Calculations on Au in contact with 4H-SiC(000-1) with r²SCAN yield an interfacial energy γ of 1.36 J m-2.
With r²SCAN, we obtain for Ni2In3 in contact with Ge(001) an interfacial energy γ of 0.83 J m-2.
With r²SCAN, we obtain for MoIr3 in contact with 4H-SiC(000-1) an interfacial energy γ of 0.64 J m-2.
Calculations on NbZn3 in contact with Ga2AsP(001) with r²SCAN yield an interfacial energy γ of 0.92 J m-2.
Calculations on PtSn4 in contact with AlGaSb2(110) with r²SCAN yield an interfacial energy γ of 0.45 J m-2.
With r²SCAN, we obtain for HfSi in contact with Si(111), with segregated Li an interfacial energy γ of 0.97 J m-2.
Calculations on ZrNi2Si2 in contact with CdSe(0001) with r²SCAN yield an interfacial energy γ of 0.59 J m-2.
With r²SCAN, we obtain for Pt2Te3 on 6H-SiC(0001) an interfacial energy γ of 0.72 J m-2.
With r²SCAN, we obtain for LaIr5 on Ge(110) an interfacial energy γ of -1.19 J m-2.
With r²SCAN, we obtain for Zr3In in contact with Ge(001) an interfacial energy γ of -0.42 J m-2.
With r²SCAN, we obtain for Eu on AlGaAs2(110) an interfacial energy γ of -2.50 J m-2.
With r²SCAN, we obtain for PtAl2 on AlGaN2(0001) an interfacial energy γ of 1.28 J m-2.